DFT results

W2MoVO8 (space group Cmm2), (010) surface, 3.4 Å film by r2SCAN (remark: doubtful) → DOS near EF (about ±0.2 eV) 0.487 states/eV per atom, spin polarization around the Fermi energy -22.73 %, maximum site-projected spin moment 1.979 μ_B